Simulation summary

We ran PBEsol on the (0001) surface of hcp Au in P63/mmc (7.2 Å film) and found that its density of states within about 0.2 eV of the Fermi level is 0.323 states/eV per atom.
When a neutral strontium vacancy in Al2As2BaSr in Pm, monoclinic (24-atom supercell, referenced to the pure elements) is calculated with PBE+D3 (remark: doubtful), the formation energy is 2.74 eV.
When BaO6SnSrTi in Pmmm, orthorhombic is calculated with rigid-ion Morse (force field), the bulk modulus is 160 GPa.
When InSn in C2/m, monoclinic is calculated with PBE, the shortest distance between two atoms is 2.997 Å.
When the (100) surface of GeO4Ti in Cmmm, orthorhombic (6.4 Å thick layer) is calculated with PBEsol, the surface energy is 0.48 J/m².
When the neutral lithium interstitial in cubic GeMg2 (24-site supercell) is calculated with vdW-DF-C09, the calculated gap between filled and empty levels is 0.000 eV.
When LiAgS in P42/mmc is calculated with PBEsol (remark: doubtful: the gap is so narrow that the bands may be crossed or inverted), the calculated band gap is 0.14 eV.
When a (001) film of PbBi (about 13 Å thick, with Sn for the outermost Pb) is calculated with PBEsol, the calculated band gap is 0.00 eV.
When the (100) surface of GePd2Si in Pmn21, orthorhombic (8.7 Å thick layer) is calculated with PBEsol, the density of states within about 0.2 eV of the Fermi level is 0.412 states/eV per atom.
When Al4TaTi in Amm2, orthorhombic is calculated with PBEsol, the formation energy is -0.34 eV per atom.
Experiment gives Ag (Fm-3m) a work function of 4.26 eV (flagged relatively uncertain, photoemission). When the (0001) surface of 2H-Ag (19.1 Å thick layer) is calculated with PW91, the work function is 4.35 eV.
When AlIn2N8Sc4Y in C2/m, monoclinic is calculated with TPSS (remark: doubtful: it includes the strain energy of another functional's geometry), the formation energy is -1.24 eV per atom.
We ran PBEsol on La2AuAgAl6 in Cmm2 and found that its density of states within about 0.4 eV of the Fermi level is 0.286 states/eV per atom.
We ran r2SCAN on the (001) surface of LiO2Ti in I41/amd, tetragonal (8.4 Å thick layer) and found that its work function is 2.22 eV.
When the (0001) surface of hexagonal diamond Si (slab thickness 6.4 Å, H-passivated) is calculated with HSE06@PBE, the ionization potential is 5.12 eV.
When the (11-20) surface of Cd4MgSe3Te2 in R3m, rhombohedral (8.8 Å thick layer) is calculated with WC, the electron affinity is 3.96 eV.
When Mg2S3Te3Zn4 in Cm, monoclinic is calculated with HSE06, the calculated band gap is 1.63 eV.
We ran PBE+D3 on Cd4SSe2Te in P-42m, tetragonal and found that its hole mass (harmonic mean over directions) is 0.157 m_e.
When K3NaO8Te2 in P-3m1, trigonal is calculated with HSE03, the calculated band gap is 3.99 eV.
When Al2GaIn5P6Sb2 in Fmm2, orthorhombic is calculated with SCAN, the mean electron effective mass is 0.08 electron masses.
When the (100) surface of Mo2Re in Fmmm, orthorhombic (7.8 Å thick layer) is calculated with PBEsol, the work function is 4.15 eV.
When the (100) surface of InN4Sc2Y in I-4m2, tetragonal (9.3 Å thick layer) is calculated with PW91, the electron affinity is 2.48 eV.
We ran vdW-DF2 on a neutral oxygen vacancy (site 2 of 3) in theta-Al2O3 (supercell of 30 atoms, under aluminum-rich conditions) (remark: doubtful: it includes the strain energy of another functional's geometry) and found that its formation energy is 0.95 eV.
We ran LDA on NbS5Te3W3 in Cm, monoclinic (remark: doubtful: it includes the strain energy of another functional's geometry) and found that its energy of mixing from W4S5Te3 and Nb4S5Te3 in the Cm structure is 3.785 meV/atom.